Simulation summary

| formula | symmetry | method | result |
|---|---|---|---|
| cubic Eu(BH4)3 | Fm-3c | r2SCAN | n(Eu 5d) per atom summed over filled states 1.6; mean energy of the filled europium 5d states measured from the valence band edge -2.66 eV; n(Eu 4f) per atom summed over filled states 6.2; mean energy of the filled europium 4f states measured from the valence band edge -1.01 eV; n(B 2p) per atom summed over filled states 2.6; mean energy of the filled boron 2p states measured from the valence band edge -1.49 eV |
| tetragonal Rb2CrH5 | P4/mmm | r2SCAN | n(Rb 4p) per atom summed over filled states 6.0; mean energy of the filled rubidium 4p states measured from the valence band edge -9.94 eV; n(Cr 3d) per atom summed over filled states 4.8; mean energy of the filled chromium 3d states measured from the valence band edge -0.64 eV; n(H 1s) per atom summed over filled states 1.4; mean energy of the filled hydrogen 1s states measured from the valence band edge -1.43 eV |
| tetragonal Ba2PtAu3Ge4 | P-4m2 | r2SCAN | n(Ba 5p) per atom summed over filled states 6.0; occupied Ba 5p band center relative to the Fermi level -13.44 eV; n(Pt 5d) per atom summed over filled states 9.1; occupied Pt 5d band center relative to the Fermi level -3.19 eV; n(Au 5d) per atom summed over filled states 9.6; occupied Au 5d band center relative to the Fermi level -5.09 eV |
| monoclinic C7H4BrNO3 | P2_1/c | r²SCAN+rVV10 | n(N 2p) per atom summed over filled states 1.8; mean energy of the filled nitrogen 2p states measured from the valence band edge -7.73 eV; n(Br 4p) per atom summed over filled states 4.9; mean energy of the filled bromine 4p states measured from the valence band edge -1.97 eV |
| orthorhombic TiPd4Pt | Cmmm | r2SCAN | n(Ti 3d) per atom summed over filled states 2.6; occupied Ti 3d band center relative to the Fermi level -2.85 eV; n(Pd 4d) per atom summed over filled states 9.3; occupied Pd 4d band center relative to the Fermi level -2.96 eV; n(Pt 5d) per atom summed over filled states 9.0; occupied Pt 5d band center relative to the Fermi level -3.59 eV |
| hexagonal HfZrSnC | P6_3mc | r2SCAN | n(Hf 5d) per atom summed over filled states 3.0; n(Zr 4d) per atom summed over filled states 3.0; occupied Zr 4d band center relative to the Fermi level -2.86 eV; n(Sn 5s) per atom summed over filled states 1.4; occupied Sn 5s band center relative to the Fermi level -7.77 eV; n(Sn 5p) per atom summed over filled states 2.8 |
| chalcopyrite BeGeAs2 | - | r2SCAN | n(Ge 4s) per atom summed over filled states 1.3; mean energy of the filled germanium 4s states measured from the valence band edge -9.33 eV; n(Ge 4p) per atom summed over filled states 2.4; n(As 4s) per atom summed over filled states 1.4; mean energy of the filled arsenic 4s states measured from the valence band edge -11.22 eV; n(As 4p) per atom summed over filled states 3.5 |
| cubic Sc4Pt7Ga6 | Im-3m | r2SCAN | n(Ga 4p) per atom summed over filled states 2.4; occupied Ga 4p band center relative to the Fermi level -3.47 eV |
| tetragonal MgZnAl2 | I4/mmm | r2SCAN | n(Zn 3d) per atom summed over filled states 10; occupied Zn 3d band center relative to the Fermi level -7.72 eV; n(Al 3p) per atom summed over filled states 2.7; occupied Al 3p band center relative to the Fermi level -3.70 eV |
| monoclinic Hf2CoIrAs2 | Pm | r2SCAN | n(As 4s) per atom summed over filled states 1.5; mean energy of the filled arsenic 4s states measured from the valence band edge -11.91 eV; n(As 4p) per atom summed over filled states 3.7; mean energy of the filled arsenic 4p states measured from the valence band edge -4.12 eV |
| triclinic C25H27N3O4 | P1 | r²SCAN+rVV10 | n(N 2p) per atom summed over filled states 3.1; mean energy of the filled nitrogen 2p states measured from the valence band edge -5.04 eV |
| hexagonal Ti6Al2Ge | P-62m | r2SCAN | n(Ti 3d) per atom summed over filled states 2.9; occupied Ti 3d band center relative to the Fermi level -1.32 eV; n(Al 3p) per atom summed over filled states 2.6; occupied Al 3p band center relative to the Fermi level -2.28 eV; n(Ge 4s) per atom summed over filled states 1.4; occupied Ge 4s band center relative to the Fermi level -9.24 eV |
| triclinic BOS | P1 | r²SCAN+rVV10 | n(B 2p) per atom summed over filled states 1.3; mean energy of the filled boron 2p states measured from the valence band edge -6.63 eV; n(O 2p) per atom summed over filled states 4.7; mean energy of the filled oxygen 2p states measured from the valence band edge -6.10 eV; n(S 3p) per atom summed over filled states 4.0; mean energy of the filled sulfur 3p states measured from the valence band edge -3.57 eV |
| monoclinic C14H13NO4 | Pc | r²SCAN+rVV10 | n(N 2p) per atom summed over filled states 3.5; mean energy of the filled nitrogen 2p states measured from the valence band edge -5.79 eV |
| As5Te7At | Cm | r²SCAN+rVV10 | n(Te 5p) per atom summed over filled states 4.1; mean energy of the filled tellurium 5p states measured from the valence band edge -2.66 eV; n(At 6p) per atom summed over filled states 5.0; mean energy of the filled astatine 6p states measured from the valence band edge -2.52 eV |
| orthorhombic LaCoGa4 | Pmma | r2SCAN | n(Ga 4s) per atom summed over filled states 1.1; occupied Ga 4s band center relative to the Fermi level -6.67 eV; n(Ga 4p) per atom summed over filled states 2.0; occupied Ga 4p band center relative to the Fermi level -3.75 eV |
| tetragonal Cu5Au2Zn | I4/mmm | r2SCAN | n(Cu 3d) per atom summed over filled states 9.8; occupied Cu 3d band center relative to the Fermi level -2.89 eV; n(Au 5d) per atom summed over filled states 9.8; occupied Au 5d band center relative to the Fermi level -4.86 eV; n(Zn 3d) per atom summed over filled states 10; occupied Zn 3d band center relative to the Fermi level -7.69 eV |
| monoclinic Na3NpGe2Te6 | C2/m | r²SCAN+rVV10 | n(Np 6d) per atom summed over filled states 2.4; n(Np 5f) per atom summed over filled states 4.0; occupied Np 5f band center relative to the Fermi level -1.06 eV; n(Ge 4s) per atom summed over filled states 1.8; occupied Ge 4s band center relative to the Fermi level -6.94 eV; n(Ge 4p) per atom summed over filled states 2.1 |
| Ba2RhZnN | P4/mmm | r²SCAN+rVV10 | n(Ba 5p) per atom summed over filled states 6.0; occupied Ba 5p band center relative to the Fermi level -13.68 eV; n(Rh 4d) per atom summed over filled states 8.1; occupied Rh 4d band center relative to the Fermi level -2.68 eV; n(Zn 3d) per atom summed over filled states 10; occupied Zn 3d band center relative to the Fermi level -7.57 eV |
| orthorhombic PtSi | Pnma | r2SCAN | n(Pt 5d) per atom summed over filled states 8.9; occupied Pt 5d band center relative to the Fermi level -5.14 eV; n(Si 3p) per atom summed over filled states 2.7; occupied Si 3p band center relative to the Fermi level -5.33 eV |
| orthorhombic potassium ruthenate (K2RuO4) | Pnma | r2SCAN | n(K 3p) per atom summed over filled states 6.0; mean energy of the filled potassium 3p states measured from the valence band edge -13.18 eV; n(Ru 4d) per atom summed over filled states 5.4; mean energy of the filled ruthenium 4d states measured from the valence band edge -5.78 eV; n(O 2p) per atom summed over filled states 4.8; mean energy of the filled oxygen 2p states measured from the valence band edge -3.73 eV |
| triclinic LiGaMo2O8 | P-1 | r2SCAN | n(Ga 4s) per atom summed over filled states 0.4; mean energy of the filled gallium 4s states measured from the valence band edge -6.05 eV; n(Ga 4p) per atom summed over filled states 0.7; mean energy of the filled gallium 4p states measured from the valence band edge -4.04 eV; n(Mo 4d) per atom summed over filled states 3.4; mean energy of the filled molybdenum 4d states measured from the valence band edge -3.59 eV |
| orthorhombic Y3IrPtAl2Sn2 | Amm2 | r2SCAN | n(Y 4d) per atom summed over filled states 2.1; occupied Y 4d band center relative to the Fermi level -2.32 eV; n(Ir 5d) per atom summed over filled states 8.1; occupied Ir 5d band center relative to the Fermi level -2.62 eV; n(Pt 5d) per atom summed over filled states 9.0; occupied Pt 5d band center relative to the Fermi level -3.16 eV |
| Ba3CaTiWO9 | P63mc | r2SCAN | n(O 2p) per atom summed over filled states 5.1; mean energy of the filled oxygen 2p states measured from the valence band edge -1.90 eV |
| monoclinic Cs2Cd2Se2S | C2/m | r²SCAN+rVV10 | n(S 3p) per atom summed over filled states 5.4; mean energy of the filled sulfur 3p states measured from the valence band edge -1.06 eV |
| cubic Ba2BiSbO6 | Pn-3 | r2SCAN | n(Sb 5s) per atom summed over filled states 0.7; mean energy of the filled antimony 5s states measured from the valence band edge -8.41 eV; n(Sb 5p) per atom summed over filled states 1.1; mean energy of the filled antimony 5p states measured from the valence band edge -5.12 eV; n(O 2p) per atom summed over filled states 5.2; mean energy of the filled oxygen 2p states measured from the valence band edge -2.82 eV |
| Ti4Ru7Ge6 | Im-3m | r2SCAN | n(Ge 4p) per atom summed over filled states 2.9; occupied Ge 4p band center relative to the Fermi level -3.70 eV |
| hexagonal Pd3Au3InAl2 | P-62m | r2SCAN | n(Pd 4d) per atom summed over filled states 9.4; occupied Pd 4d band center relative to the Fermi level -2.93 eV; n(Au 5d) per atom summed over filled states 9.6; occupied Au 5d band center relative to the Fermi level -5.23 eV; n(In 5s) per atom summed over filled states 1.2; occupied In 5s band center relative to the Fermi level -6.49 eV |
| tetragonal Sc3NbPd12 | P4/mmm | r2SCAN | n(Sc 3d) per atom summed over filled states 1.7; occupied Sc 3d band center relative to the Fermi level -2.62 eV; n(Nb 4d) per atom summed over filled states 4.0; occupied Nb 4d band center relative to the Fermi level -3.30 eV; n(Pd 4d) per atom summed over filled states 9.3; occupied Pd 4d band center relative to the Fermi level -2.97 eV |
| La2NiIrGa | P4/nmm | r2SCAN | n(Ir 5d) per atom summed over filled states 8.1; occupied Ir 5d band center relative to the Fermi level -2.34 eV; n(Ga 4s) per atom summed over filled states 1.3; occupied Ga 4s band center relative to the Fermi level -6.55 eV; n(Ga 4p) per atom summed over filled states 2.3; occupied Ga 4p band center relative to the Fermi level -2.25 eV |
| tetragonal Ba2MgIn4Sn3 | P-4m2 | r2SCAN | n(Ba 5p) per atom summed over filled states 6.0; occupied Ba 5p band center relative to the Fermi level -14.65 eV; n(In 5s) per atom summed over filled states 1.3; occupied In 5s band center relative to the Fermi level -5.63 eV; n(In 5p) per atom summed over filled states 2.4; occupied In 5p band center relative to the Fermi level -3.00 eV |
| tetragonal Sr2Rh3ZnSn4 | P-4m2 | r2SCAN | n(Rh 4d) per atom summed over filled states 8.6; occupied Rh 4d band center relative to the Fermi level -2.20 eV; n(Zn 3d) per atom summed over filled states 10; occupied Zn 3d band center relative to the Fermi level -7.65 eV; n(Sn 5s) per atom summed over filled states 1.5; occupied Sn 5s band center relative to the Fermi level -7.72 eV |